NH adlayer on the Si-terminated NbSi2(10-12) surface, slab cell with a surface area of 1.53 nm² | optB88-vdW//rev-vdW-DF2 (remark: not checked against measurements) | average formation energy per adsorbate with respect to NH3 and H2 gases, 0.7 adsorbates/nm²: -1.13 eV
tetragonal MoSi2(112) slab with Si termination and a CH3O adsorbate layer, slab cell with a surface area of 1.24 nm² | optB88-vdW//rev-vdW-DF2 (remark: not checked against measurements; the surface itself rearranges; at best metastable in rev-vdW-DF2; may be far too high, as forms that rebuild the surface were set aside) | coverage-dependent average formation energy per adsorbate, θ = 12.1 nm⁻², relative to CH4, H2O and H2 in the gas phase: 0.55 eV
an adlayer of atomic F on Ru(0001), 1.02 nm² cell | r²SCAN+rVV10//rev-vdW-DF2 (remark: at best metastable in rev-vdW-DF2; a forced packing, past saturation) | E_form per adsorbate (mean, 21.6 nm⁻², F2(g) reference): -2.16 eV
CH3O adsorbed on Mo(111), slab cell with a surface area of 1.2 nm² | rev-vdW-DF2 (remark: the surface itself rearranges) | coverage-dependent average formation energy per adsorbate, θ = 11.6 nm⁻², relative to CH4, H2O and H2 in the gas phase: 0.28 eV | coverage-dependent average formation energy per adsorbate, θ = 13.3 nm⁻², relative to CH4, H2O and H2 in the gas phase: 0.60 eV